First-principles data

Calculations on a freestanding 1.1 nm (111) film of TiN [Fm-3m, No. 225] (atomic layers: 9, termination: Ti on both faces) with r2SCAN meta-GGA (remark: magnetic here, unlike the bulk, perhaps spuriously) yield a largest atomic magnetic moment of 0.62 μB, a lowest atomic magnetic moment (negative if opposed to the largest) of -0.15 μB and a net sum of the atomic magnetic moments (per 9-atom cell) of 1.26 μB.
With r2SCAN meta-GGA, we obtain for a freestanding 1.76 nm (111) film of Rh [Fm-3m, No. 225] (slab of 8 atomic layers, ordered H adlayer (8 atoms/nm²) on the top surface) (remark: magnetic here, unlike the bulk, perhaps spuriously; functionals differ widely on its moments) a largest atomic magnetic moment of 0.35 μB, a lowest atomic magnetic moment (negative if opposed to the largest) of -0.23 μB and a net sum of the atomic magnetic moments (per 17-atom cell) of 0.33 μB.
Calculations on a freestanding 0.59-nm-diameter nanowire oriented along the [001] direction of IrSi [Pnma, No. 62] (Ir6Si6 per period, 12 atoms in total) with PBEsol on rescaled r2SCAN geometries (remark: partly reconstructed from the ideal cut; its moments gain little, and may vanish with more k-points) yield a largest atomic magnetic moment of 0.32 μB, a lowest atomic magnetic moment (negative if opposed to the largest) of 0.00 μB and a net sum of the atomic magnetic moments (per 12-atom cell) of 0.68 μB.
Calculations on a freestanding 0.94-nm-diameter nanowire oriented along the [10-10] direction of Ru [P63/mmc, No. 194] (periodic cell containing 24 atoms) with r2SCAN meta-GGA (remark: magnetic here, unlike the bulk, perhaps spuriously; functionals differ widely on its moments) yield a largest atomic magnetic moment of 0.77 μB, a lowest atomic magnetic moment (negative if opposed to the largest) of -0.14 μB and a net sum of the atomic magnetic moments (per 24-atom cell) of 4.68 μB.
With r2SCAN meta-GGA, we obtain for brittle cleavage parallel to the (310) crystallographic plane of RuAl [Pm-3m, No. 221] (cleavage across an interplanar gap of 0.94 Å, exposing Ru and Al atoms on each side) (remark: r2SCAN probably overstates the clean faces' magnetism) a largest atomic magnetic moment (at a rigid opening of 0.6 Å) of 0.44 μB, a largest atomic magnetic moment (at a rigid opening of 0.8 Å) of 0.61 μB, a largest atomic magnetic moment (at a rigid opening of 1.05 Å) of 0.73 μB, a largest atomic magnetic moment (at a rigid opening of 1.4 Å) of 0.88 μB, a largest atomic magnetic moment (at a rigid opening of 1.9 Å) of 1.00 μB and a largest atomic magnetic moment (at a rigid opening of 2.6 Å) of 1.07 μB.
With RPBE on rescaled r2SCAN geometries, we obtain for a freestanding 0.67 nm (111) film of Ir [Fm-3m, No. 225] (slab of 3 atomic layers, ordered O adlayer (7.8 atoms/nm²) on the top surface) (remark: functionals differ widely on its moments) a largest atomic magnetic moment of 0.00 μB.
With r2SCAN meta-GGA, we obtain for a freestanding 1.25-nm-diameter nanowire oriented along the [110] direction of NbP [I41md, No. 109] (Nb18P18 per period, 36 atoms in total) (remark: partly reconstructed from the ideal cut; magnetic here, unlike the bulk, perhaps spuriously; functionals differ widely on its moments; its moments gain little, and may vanish with more k-points) a largest atomic magnetic moment of 0.67 μB, a lowest atomic magnetic moment (negative if opposed to the largest) of -0.03 μB and a net sum of the atomic magnetic moments (per 36-atom cell) of 0.80 μB.
Calculations on cleavage through a sheet of Zr on Co sites in the (0001) plane of Co [P63/mmc] (4.78 Zr per nm² or 1 per 4 primitive cells of the plane, neutral cell, cut between atomic planes 1.98 Å apart) with DFT (PBEsol) yield a largest atomic magnetic moment (at a rigid opening of 2.2 Å) of 1.81 μB and a largest atomic magnetic moment (rigidly separated, far apart) of 1.81 μB.
Calculations on a freestanding 1.17 nm (11-20) film of TaN [P-6m2, No. 187] (8 monolayers) with RPBE on rescaled r2SCAN geometries (remark: functionals differ widely on its moments) yield a largest atomic magnetic moment of 0.34 μB, a lowest atomic magnetic moment (negative if opposed to the largest) of 0.00 μB and a net sum of the atomic magnetic moments (per 16-atom cell) of 0.82 μB.
With r2SCAN meta-GGA, we obtain for a free-standing 0.98 nm diameter [111] nanowire of CoSi [P213] (54 atoms per repeat, as Co27Si27) (remark: partly reconstructed from the ideal cut; magnetic here, unlike the bulk, perhaps spuriously) a largest atomic magnetic moment of 1.52 μB, a lowest atomic magnetic moment (negative if opposed to the largest) of -0.82 μB and a net sum of the atomic magnetic moments (per 54-atom cell) of 15.95 μB.
Calculations on a freestanding 0.44-nm-diameter nanowire oriented along the [100] direction of TaAs [I41md, No. 109] (TaAs2 per period, 3 atoms in total) with RPBE on rescaled r2SCAN geometries (remark: the relaxation wasn't fully converged) yield a largest atomic magnetic moment of 0.70 μB, a lowest atomic magnetic moment (negative if opposed to the largest) of -0.06 μB and a net sum of the atomic magnetic moments (per 3-atom cell) of 0.58 μB.
Calculations on a free-standing 0.74 nm thick (100) film of RhAl [Pm-3m] (5 atomic layers, both faces Al-terminated) with r2SCAN meta-GGA (remark: magnetic here, unlike the bulk, perhaps spuriously; functionals differ widely on its moments) yield a largest atomic magnetic moment of 0.11 μB, a lowest atomic magnetic moment (negative if opposed to the largest) of -0.11 μB and a net sum of the atomic magnetic moments (per 5-atom cell) of 0.00 μB.